Calculated properties

compound; case; theory; remark; C_Q (e²qQ/h) of ¹⁷O [MHz]
amorphous phase of In-Ga-Zn-O with 2:1:1 cation stoichiometry; O atom (bonded to 1 In and 2 Ga at 1.83 to 2.13 Å), defect-free, quenched sample 3; LAK on r²SCAN geometries; "such values missed their lab check; a learned potential made the glass"; 5.16